DFT results

Compound & Space group & Case & Method & Remark & Result \\
\hline
AsGe₄P₃ & I4mm, no. 107 & at 6 gigapascals & MACE-MPA-0 (machine-learned potential) & without LO-TO splitting & ω_max(Γ) 314 cm⁻¹ \\
GeSiSn₂ & P3m1, no. 156 & (112̄0) biaxial strain, ε = +1.5% & mBEEF & - & D(E) averaged from about 0.2 eV below to about 0.2 eV above E_F 0.204 states/eV per atom; average Fermi velocity 4.277 10⁵ m/s; energy difference ΔE with respect to the unstrained lattice 4.004 meV/atom; ⟨σ_∥⟩ (tension positive) 1.721 GPa \\
InIr₂Ti & Fm3̄m, no. 225 & - & GAM & - & D(E) averaged from about 0.2 eV below to about 0.2 eV above E_F 1.244 states/eV per atom; average Fermi velocity 2.040 10⁵ m/s \\
HgSe₂Zn & I4̄2d, no. 122 & at 4.5 gigapascals & DFT (PBEsol) & - & mean atomic volume 23.7 Å³ per atom \\
As₂Ga₃InSb₂ & Amm2, no. 38 & - & hybrid DFT (HSE06) & doubtful: the gap is so narrow that the bands may be inverted & directionally averaged hole effective mass (harmonic mean) 0.074 m0 \\
B₃InN₄ & P4̄3m, no. 215 & at 12 gigapascals & DFT (PBEsol) & without LO-TO splitting & ω_max(Γ) 1037 cm⁻¹ \\
Co₂GaY₃ & P4/mmm, no. 123 & (001) biaxial strain, ε = -1.5% & DFT (r2SCAN) & - & D(E) averaged from about 0.2 eV below to about 0.2 eV above E_F 0.485 states/eV per atom; electron spin polarization in an energy window around E_F -3.48 %; largest single-site spin moment (m_max) 1.433 μ_B; energy difference ΔE with respect to the unstrained lattice 4.427 meV/atom; ⟨σ_∥⟩ (tension positive) -2.111 GPa \\
B3 beryllium telluride & - & sheared by +2.25% between the [110] and [001] axes & DFT (PBEsol) & - & energy difference ΔE with respect to the unstrained lattice 1.766 meV/atom; tangential stress 1.143 GPa \\
Al₃Ge₂PdY₃ & P6̄2m, no. 189 & - & DFT (r2SCAN) & - & formation enthalpy -0.90 eV/atom \\
Mg₃O₄Zn & P4̄3m, no. 215 & - & SevenNet-0 (machine-learned potential) & - & mean atomic volume 12.3 Å³ per atom \\
AgZn2Ga & R3m & +1.12% shear strain between [1-100] and [11-20] & hybrid DFT (HSE06) & - & computed band gap E_g 0.00 eV \\
BPd & Cmcm, no. 63 & - & DFT (r2SCAN) & - & theoretical density 9.318 g/cm³; nearest-neighbor distance averaged over all atoms 2.016 Å; lattice constant a 3.467 Å; lattice constant b 7.701 Å; lattice constant c 3.130 Å; average nearest-neighbor distance at the 7-coordinate Pd site 2.404 Å \\
zinc metatitanate (ZnTiO₃) & Cmc2₁, no. 36 & +3% uniaxial deformation along [010] & rigid-ion Morse (force field) & doubtful: it relaxed to a cell whose proportions differ from the given one's by over 8% & energy difference ΔE with respect to the unstrained lattice 6.618 meV/atom; longitudinal stress in uniaxial tension (+) or compression (−) 6.795 GPa \\
BaPb₄SrTe₆ & C2/m, no. 12 & - & hybrid DFT (HSE06) & - & theoretical density 6.856 g/cm³; nearest-neighbor distance averaged over all atoms 3.242 Å; lattice constant a 8.140 Å; lattice constant b 14.13 Å; lattice constant c 8.125 Å; angle between the a and c axes of the conventional cell 109.4 degrees \\
Al₃Ga₂InN₆ & Cm, no. 8 & (001) biaxial strain, ε = -3% & PET-OMAD-S+D3(BJ) (machine-learned potential) & - & energy difference ΔE with respect to the unstrained lattice 27.00 meV/atom; ⟨σ_∥⟩ (tension positive) -13.32 GPa \\
CuPd₂Sc & I4/mmm, no. 139 & - & PET-OMat-S (machine-learned potential) & - & compression modulus 133 GPa \\
Br₆CdCs₂Mg & Fm3̄m, no. 225 & - & DFT (r2SCAN) & - & effective mass of electrons 0.25 m0 \\
CsRb3Se2 & P-4m2 & on the lattice of CsRb3S2 & hybrid DFT (HSE06) & - & computed minimum direct band gap 2.861 eV \\
AlB2-type zirconium boride & - & -0.8% uniaxial deformation along [11̄00] & SevenNet-l3i5 (machine-learned potential) & without LO-TO splitting & ω_max(Γ) 758 cm⁻¹ \\
GaNbNi & F4̄3m, no. 216 & - & rSCAN & - & computed band gap E_g 0.24 eV \\
CoIrV & P6₃/mmc, no. 194 & +1.5% biaxial strain in (0001), no Poisson relaxation & DFT (PBEsol) & - & D(E) averaged from about 0.2 eV below to about 0.2 eV above E_F 0.725 states/eV per atom; energy difference ΔE with respect to the unstrained lattice 12.42 meV/atom; ⟨σ_∥⟩ (tension positive) 10.45 GPa \\
CuInSiO4 & Imma & - & DFT (r2SCAN) & - & lattice constant a 5.727 Å; lattice constant b 6.983 Å; lattice constant c 7.714 Å; theoretical density 5.823 g/cm³; nearest-neighbor distance averaged over all atoms 1.743 Å \\
C₂SV₄Zn & P6̄m2, no. 187 & - & SevenNet-0 (machine-learned potential) & - & compression modulus 145 GPa \\
lithium aluminum diselenide (LiAlSe₂) & I4̄2d, no. 122 & - & hybrid DFT (HSE06) & - & mean atomic volume 23.2 Å³ per atom \\